{"formula": "LuU4O4S5", "sg": "I4/mmm", "xc": "r²SCAN", "N(EF) with SOC [per eV per atom]": 0.36}
{"formula": "enargite-type Cu3PSe4", "xc": "r²SCAN", "high-frequency dielectric constant ε∞": 12.5, "ionic part of the relative permittivity": 1.27, "refractive index": 3.54, "n_max − n_min": 0.079, "sub-gap reflectivity R": 0.313, "electronic polarizability [Å³ per formula unit]": 30.9}
{"formula": "Cu2HgGeTe2S2", "sg": "Fmm2", "case": "electron transport", "xc": "HSE06 + spin-orbit coupling", "thermopower S with 1e+18 carriers/cm³ at 900 K [uV/K]": -176, "thermopower S with 1e+19 carriers/cm³ at 900 K [uV/K]": -249, "thermopower S with 1e+20 carriers/cm³ at 900 K [uV/K]": -122}
{"formula": "Cs3Fe2S4", "sg": "Pnma", "xc": "r²SCAN+rVV10", "root-mean-square displacement of Cs along one axis at 298 K [Å]": 0.159, "root-mean-square displacement of Fe along one axis at 298 K [Å]": 0.112, "root-mean-square displacement of S along one axis at 298 K [Å]": 0.128}